Computed values

r2SCAN run on Pd2AlGe2 (space group P-3m1) finished: mass density = 7.59 g/cm^3, energy relative to the most stable decomposition products = 246 meV atom⁻¹, atomization energy per atom = 4.20 eV atom⁻¹, D(E_F) = 0.61 per eV per atom
r2SCAN run on Ni5Co3O16 (space group R-3m) finished: mass density = 4.99 g/cm^3, energy relative to the most stable decomposition products = 72 meV atom⁻¹, atomization energy per atom = 4.36 eV atom⁻¹, D(E_F) = 0.23 per eV per atom
r2SCAN run on Li2Ge3Te2O13 (space group P-3) finished: mass density = 5.03 g/cm^3, energy relative to the most stable decomposition products = 71 meV atom⁻¹, atomization energy per atom = 4.33 eV atom⁻¹
r2SCAN run on LiCa3SbO6 (space group R-3c) finished: mass density = 4.16 g/cm^3, energy relative to the most stable decomposition products = -18 meV atom⁻¹, atomization energy per atom = 5.15 eV atom⁻¹
r2SCAN+rVV10 run on K2MgSiS4 (space group I-42m) finished: mass density = 2.35 g/cm^3, energy relative to the most stable decomposition products = 25 meV atom⁻¹, atomization energy per atom = 3.97 eV atom⁻¹
r2SCAN run on Bi3TiF13 (space group P6_3/mcm) finished: mass density = 5.84 g/cm^3, energy relative to the most stable decomposition products = 53 meV atom⁻¹, atomization energy per atom = 4.22 eV atom⁻¹
r2SCAN run on Ir8Zn4GaSi3 (space group Pm-3m) finished: mass density = 15.36 g/cm^3, energy relative to the most stable decomposition products = 49 meV atom⁻¹, atomization energy per atom = 5.44 eV atom⁻¹, D(E_F) = 0.17 per eV per atom
r2SCAN run on Ba2As7I (space group P2_13) finished: mass density = 5.00 g/cm^3, energy relative to the most stable decomposition products = -21 meV atom⁻¹, atomization energy per atom = 3.36 eV atom⁻¹
r2SCAN+rVV10 run on In32BiP31 (space group P-43m) finished: mass density = 4.87 g/cm^3, energy relative to the most stable decomposition products = 8 meV atom⁻¹, atomization energy per atom = 3.42 eV atom⁻¹
r2SCAN run on K2Pd6B3 (space group P-3) finished: mass density = 4.25 g/cm^3, atomization energy per atom = 4.11 eV atom⁻¹, D(E_F) = 0.359 per eV per atom
r2SCAN run on KSr4GdYAl(BO3)6 (space group P1) finished: mass density = 4.38 g/cm^3, energy relative to the most stable decomposition products = 25 meV atom⁻¹, atomization energy per atom = 6.47 eV atom⁻¹
r2SCAN+D4 run on Lu2YC (space group P6_3mc) finished: mass density = 7.97 g/cm^3, energy relative to the most stable decomposition products = 17 meV atom⁻¹, D(E_F) = 0.71 per eV per atom
r2SCAN+rVV10 run on RhTe (space group P2_1/c), no spin finished: mass density = 9.51 g/cm^3, atomization energy per atom = 4.57 eV atom⁻¹, D(E_F) = 0.451 per eV per atom
r2SCAN+rVV10 run on PbHg6Al8Te20 (space group P1) finished: mass density = 6.06 g/cm^3, energy relative to the most stable decomposition products = 31 meV atom⁻¹, atomization energy per atom = 2.88 eV atom⁻¹
r2SCAN run on Ga(OH)2Cl (space group C2/c) finished: mass density = 2.39 g/cm^3, energy relative to the most stable decomposition products = 8 meV atom⁻¹, atomization energy per atom = 3.83 eV atom⁻¹
r2SCAN run on Zr4NbHgCdTlB8 (space group P31m) finished: mass density = 8.33 g/cm^3, energy relative to the most stable decomposition products = 70 meV atom⁻¹, atomization energy per atom = 5.90 eV atom⁻¹, D(E_F) = 0.21 per eV per atom
r2SCAN run on MgMnW3N5 (space group P3m1) finished: mass density = 11.70 g/cm^3, energy relative to the most stable decomposition products = 85 meV atom⁻¹, atomization energy per atom = 5.97 eV atom⁻¹, D(E_F) = 0.14 per eV per atom
r2SCAN run on Ag2Hg2SiSeS4 (space group C2) finished: mass density = 5.95 g/cm^3, energy relative to the most stable decomposition products = 32 meV atom⁻¹, atomization energy per atom = 2.92 eV atom⁻¹
r2SCAN run on ScCoSi (space group P-62m) finished: mass density = 4.93 g/cm^3, energy relative to the most stable decomposition products = 87 meV atom⁻¹, atomization energy per atom = 5.17 eV atom⁻¹, D(E_F) = 0.28 per eV per atom
r2SCANh run on Ag16BiTa15O48 (space group R-3) finished: mass density = 9.28 g/cm^3, energy relative to the most stable decomposition products = 12 meV atom⁻¹
r2SCAN run on CoSn (space group P6/mmm) finished: mass density = 8.61 g/cm^3, energy relative to the most stable decomposition products = 56 meV atom⁻¹, atomization energy per atom = 3.90 eV atom⁻¹, D(E_F) = 0.49 per eV per atom
r2SCAN+rVV10 run on CaTb6PtI12 (space group R-3) finished: mass density = 6.06 g/cm^3, energy relative to the most stable decomposition products = -11 meV atom⁻¹
r2SCAN run on La2NiCu2 (space group C2/m) finished: mass density = 7.03 g/cm^3, energy relative to the most stable decomposition products = 7 meV atom⁻¹, atomization energy per atom = 4.28 eV atom⁻¹, D(E_F) = 0.55 per eV per atom
r2SCAN run on YFe4P2 (space group P4_2/mnm) finished: mass density = 6.40 g/cm^3, energy relative to the most stable decomposition products = 41 meV atom⁻¹, atomization energy per atom = 4.87 eV atom⁻¹, D(E_F) = 0.49 per eV per atom
r2SCAN+rVV10 run on Ca2Sb (space group I4/mmm) finished: mass density = 3.59 g/cm^3, energy relative to the most stable decomposition products = -3 meV atom⁻¹, atomization energy per atom = 3.47 eV atom⁻¹ [experimental value: Ca2Sb (I4mm): density 3.65 g/cm³ (single crystal)]
HSEsol run on TlDy15O23(O2) (space group P1) finished: mass density = 8.60 g/cm^3, energy relative to the most stable decomposition products = 24 meV atom⁻¹
r2SCAN+rVV10 run on wurtzite BN finished: mass density = 3.50 g/cm^3, energy relative to the most stable decomposition products = 42 meV atom⁻¹, atomization energy per atom = 6.92 eV atom⁻¹ [experimental value: density 3.487 g/cm³ (wurtzite); BN (phase not stated): cohesive energy 6.68 eV per atom (bulk 3D crystal)]
r2SCAN run on ordered Cd0.5Zn0.5SnO3 (space group P-1) finished: mass density = 6.75 g/cm^3, atomization energy per atom = 4.29 eV atom⁻¹
r2SCAN run on Gd3Lu4ScH8O8 (space group P-4m2) finished: mass density = 8.00 g/cm^3, energy relative to the most stable decomposition products = 26 meV atom⁻¹, atomization energy per atom = 5.54 eV atom⁻¹
r2SCAN run on Ba2Zn(BO3)F3 (space group R3m) finished: mass density = 5.59 g/cm^3, atomization energy per atom = 5.41 eV atom⁻¹
r2SCAN run on ScSbO3 (space group R3m) finished: mass density = 4.82 g/cm^3, energy relative to the most stable decomposition products = 67 meV atom⁻¹, atomization energy per atom = 5.58 eV atom⁻¹
r2SCAN run on Ca3MgAl8 (space group P-4m2) finished: mass density = 2.43 g/cm^3, energy relative to the most stable decomposition products = 9 meV atom⁻¹, atomization energy per atom = 3.32 eV atom⁻¹, D(E_F) = 0.40 per eV per atom